| crystal | symmetry | system | theory | remark | ⁴³Ca hyperfine tensor eigenvalue of smallest absolute value [MHz] | intermediate-magnitude principal value of the ⁴³Ca hyperfine tensor [MHz] | largest-magnitude principal value of the ⁴³Ca hyperfine tensor [MHz] |
|---|---|---|---|---|---|---|---|
| α-Al2O3 | R-3c | Ca on Al's site next to interstitial H, charge +2, spin 1, about C1 symmetry, nucleus: Ca with 6 O at 2.08 to 2.42 Å, part of the defect, 4.11 Å from the atom with the most spin | HSE | the isotropic part lacks core polarization | -10.4 | -13.2 | -16.5 |